Calculated properties

Formula; System; Functional; Remark; Result
the Ni adatom on Ni/Si-terminated fluorite NiSi2(110); ideal cut; r²SCAN + transition-state theory with r²SCAN vibrations; "this method missed its lab check on pure metals' adatoms; which defect holds an off-stoichiometry is unsure; a lower path may exist; this ideal face wouldn't be stable in equilibrium"; "log10 of the surface mass-transport diffusivity δD in cm³/s at 100 °C (across [-110], stoichiometric crystal) -47.9; log10 of the surface mass-transport diffusivity δD in cm³/s at 300 °C (across [-110], stoichiometric crystal) -33.6; log10 of the surface mass-transport diffusivity δD in cm³/s at 400 °C (across [-110], stoichiometric crystal) -29.7"
the Si adatom on Ir/Si-terminated MnP-type IrSi(010); ideal cut; RPBE + transition-state theory with r²SCAN vibrations; "the same calculation in r2SCAN missed its lab check on pure metals' adatoms; the perfect crystal would probably distort at 0 K; this ideal face wouldn't be stable in equilibrium; the crystal distorts easily, so it may depend on the cell; may not be converged with the cell's size"; "log10 of the surface mass-transport diffusivity δD in cm³/s at 100 °C (across [100], stoichiometric crystal) -31.6; log10 of the surface mass-transport diffusivity δD in cm³/s at 300 °C (across [100], stoichiometric crystal) -23.6; log10 of the surface mass-transport diffusivity δD in cm³/s at 400 °C (across [100], stoichiometric crystal) -21.4"